Simulation summary

PBEsol on r2SCAN geometries predicts that Y impurity in NbN (space group P-6m2, hexagonal) (chemical potentials bounded by the elemental phases or spontaneous vacancy formation, competing compounds not considered) (remark: the same calculation in r2SCAN missed its lab check) has an equilibrium E_a for Nb-vacancy-assisted diffusion from the ground-state site, Nb-rich of 6.13 eV and an activation energy for Nb-vacancy-mediated diffusion at equilibrium under N-rich conditions, referenced to the most stable site of 3.47 eV.